{"compound": "Si: the Si(001) surface with 1 As, 1 P and 4 H added, structure 1e5e04", "method": "PBEsol", "energy relative to the initial configuration [eV]": -3.35}